DFT results

Task: estimate the optB88-vdW//r2SCAN+rVV10 result for bis(ethylbenzene)molybdenum adsorbed on a full inhibitor layer of butylphosphonic acid (bound by BuPO3H2 + OH* → PC4H10O3* + H2O; 5.4 per nm²), less one molecule per cell, on a-Al<sub>2</sub>O<sub>3</sub> slab with 7.2 surface OH per nm² (1.11 nm² cell) (remark: not checked against measurements; crowded by its periodic images; one patch of a glass that a learned potential made; the reference layer relaxed to a lower form; the slab has a lower form).
Answer: molecular adsorption energy (negative if bound) -1.28 eV

Task: estimate the ωB97M-V//r2SCAN+rVV10 result for trimethylaluminium adsorbed on a full inhibitor layer of acetic acid (bound by AcOH + OH* → C2H3O2* + H2O; 3.4 per nm²) on a-SiO<sub>2</sub> slab with 4.1 surface OH per nm² (1.45 nm² cell) (remark: not checked against measurements; one patch of a glass that a learned potential made; the slab has a lower form).
Answer: molecular adsorption energy (negative if bound) -1.23 eV

Q: What does optB88-vdW//r2SCAN+rVV10 give for tricarbonyl(trimethylenemethane)ruthenium adsorbed on a full inhibitor layer of aniline (bound by aniline + OH* → C6H6N* + H2O; 2.7 per nm²), less one molecule per cell, on a-TiO<sub>2</sub> slab with 4.1 surface OH per nm² (1.46 nm² cell) (remark: not checked against measurements; one patch of a glass that a learned potential made)?
A: The molecular adsorption energy (negative if bound) is -0.91 eV.

Q: What does r2SCAN+rVV10 give for MoO2Cl2 adsorbed on a full inhibitor layer of hexamethyldisilazane (bound by SiMe3(NHSiMe3) → Si2C6H18N* + ½ H2; 1.7 per nm²) on bare TiN(100) surface (1.78 nm² cell) (remark: not checked against measurements; its electronic state is in doubt)?
A: The molecular adsorption energy (negative if bound) is -3.69 eV.

Task: estimate the HSE06-D3(BJ)//r2SCAN+rVV10 result for bis(ethylcyclopentadienyl)ruthenium adsorbed on a full inhibitor layer of butylphosphonic acid (bound by BuPO3H2 + OH* → PC4H10O3* + H2O; 1.4 per nm²), less one molecule per cell, on amorphous WO3 with 4.1 OH per nm² (a model of tungsten's native oxide) (1.46 nm² cell) (remark: not checked against measurements; one patch of a glass that a learned potential made).
Answer: molecular adsorption energy (negative if bound) -1.49 eV

Q: What does RPBE//r2SCAN+rVV10 give for H2O adsorbed on a full inhibitor layer of benzaldehyde (bound by benzaldehyde → C7H5O* + ½ H2; 2.5 per nm²) on bare Ru(0001) (1.57 nm² cell) (remark: r2SCAN+rVV10 missed its lab check on layers' densities and losses; includes a rearrangement of the surface)?
A: The molecular adsorption energy (negative if bound) is 0.15 eV.

Q: What does r2SCAN+rVV10 give for CF3COOH adsorbed on pristine W(110) (1.13 nm² cell)?
A: The molecular adsorption energy (negative if bound) is -2.51 eV.

Task: estimate the RPBE//r2SCAN+rVV10 result for H2 adsorbed on H-covered Co(0001) (1 ML, fcc sites) (0.84 nm² cell) (remark: not checked against measurements).
Answer: molecular adsorption energy (negative if bound) 0.02 eV

Task: estimate the r2SCAN+rVV10 result for (dimethylamino)trimethylsilane adsorbed on bare tetragonal W2N(001), of the β-Mo2N type (1.46 nm² cell) (remark: not checked against measurements; the slab has a lower form).
Answer: molecular adsorption energy (negative if bound) -1.76 eV

Task: estimate the optB88-vdW//r2SCAN+rVV10 result for tetrakis(dimethylamido)hafnium adsorbed on a full inhibitor layer of 3-hexyne (bound by hexyne → C6H9* + ½ H2; 3.0 per nm²) on pristine Pt(111) (1.67 nm² cell) (remark: not checked against measurements).
Answer: molecular adsorption energy (negative if bound) -0.96 eV

Task: estimate the r2SCAN+rVV10 result for tetrakis(dimethylamido)molybdenum adsorbed on β-Si3N4(0001) with 6.0 OH and 6.0 NH per nm² (1.50 nm² cell) (remark: not checked against measurements; the slab has a lower form).
Answer: molecular adsorption energy (negative if bound) -0.90 eV

Task: estimate the optB88-vdW//r2SCAN+rVV10 result for MoO2Cl2 adsorbed on a full inhibitor layer of pyrrole (bound by pyrrole → C4H4N* + ½ H2; 4.6 per nm²) on pristine Mo(110) (1.54 nm² cell) (remark: not checked against measurements; the adsorbed precursor is ionized, so this holds only at about one per cell).
Answer: molecular adsorption energy (negative if bound) -0.87 eV